Computed values

Ni4S (001) (P-421c), 5.0 Å thick
functional: PBEsol+DMFT
theoretical band gap: 0.00 eV

NaNiO2 (P21/c), (010) surface, 6.0 Å film
functional: hybrid DFT (HSE06)
theoretical band gap: 1.99 eV

RbY2TlS4 (11-20) (P-6m2), 10.0 Å thick
functional: GAM
theoretical band gap: 2.22 eV

YAu2In, thin film exposing the (11-20) face, ~9 Å thick, indexed on the ordered crystal's axes
functional: BEEF-vdW
theoretical band gap: 0.00 eV

L12 Pd3Fe
functional: DFT (LDA)
theoretical band gap: 0.00 eV
experimental value: band gap 0 eV (a metal, no gap)

SrBe2P2 (I4/mmm)
functional: DFT (r2SCAN)
theoretical band gap: 1.02 eV

Pd3Se2 (100) (Cmcm), 5.4 Å thick
functional: HISS
theoretical band gap: 0.00 eV

CoNbGe2 (101) (P4/nmm), 13.5 Å thick
functional: hybrid DFT (HSE06)
theoretical band gap: 0.00 eV

ordered In0.25Al0.75P0.25As0.75 (11-20) (R3m), 6.1 Å thick
functional: hybrid DFT (HSE06)
theoretical band gap: 1.07 eV

Rh3Pt (I4/mmm)
functional: hybrid DFT (HSE06)
theoretical band gap: 0.00 eV

Nb3Ir4Zn (110) (P4/mmm), 8.1 Å thick
functional: HSE12
theoretical band gap: 0.00 eV

Sc3Pt2Ga3 (10-10) (P-62m), 12.2 Å thick
functional: hybrid DFT (HSE06)
theoretical band gap: 0.00 eV

ZrPt5Zn4 (P4/mmm)
functional: hybrid DFT (HSE06)
theoretical band gap: 0.00 eV

VMo4Ge3 (101) (I4/mcm), 10.9 Å thick
functional: hybrid DFT (HSE06)
theoretical band gap: 0.00 eV

MgLaPd2Ge2 (10-10) (P-3m1), 15.0 Å thick
functional: hybrid DFT (HSE06)
theoretical band gap: 0.00 eV

Ti2V3C4 (001) (C2/m), 12.7 Å thick
functional: DFT (r2SCAN)
theoretical band gap: 0.00 eV

Pd4AuCu (101) (P4/mmm), 10.7 Å thick
functional: hybrid DFT (HSE06)
theoretical band gap: 0.00 eV

BaMg2Sn2 (P4/nmm)
functional: DFT (r2SCAN)
theoretical band gap: 0.00 eV

Sc2InS (R3m), (11-20) surface, 3.5 Å film
functional: rev-vdW-DF2
theoretical band gap: 0.00 eV

LaAgSeTe (R-3m), (11-20) surface, 11.8 Å film
functional: DFT (PBEsol)
theoretical band gap: 1.56 eV

Mg2Sc2Ir4B (101) (I4/mmm), 9.4 Å thick
functional: HSE12s
theoretical band gap: 0.00 eV

NbMo8 (I4/mmm)
functional: DFT (LDA)
theoretical band gap: 0.00 eV

Pb3SeTe2 (010) (C2/c), 20.2 Å thick
functional: HISS
theoretical band gap: 1.04 eV

Ta4FeRh, thin film exposing the (101) face, with a thickness of about 8 Å
functional: hybrid DFT (HSE06)
theoretical band gap: 0.00 eV